DFT results

Task: estimate the GGA-PBEsol result for the (100) surface of In3Al2PAs4 (Imm2) (4.1 Å film).
Answer: EA 3.71 eV

Q: What does SCAN give for the (010) surface of IKO₃ (No. 11) (t_film = 12.7 Å)?
A: The EA is 2.65 eV.